Computed values

HfSiC2 (space group P3m1), (11-20) surface, 8.2 Å film by PBE => theoretical bandgap 0.48 eV
rhombohedral Au3 In2 Sb5 (space group No. 160) by PET-OMat-S (machine-learned potential) => formation energy 0.04 eV atom⁻¹